At the r²SCAN level, HgF₂ in Fm3̄m (at 6 gigapascals) shows a hole mass (harmonic mean over directions) of 2.278 m_e. At the PBEsol+D3 level, InB₃N₄ in P4̄3m ((001) plane strained biaxially by +0.75%) shows a hole mass (harmonic mean over directions) of 1.032 m_e.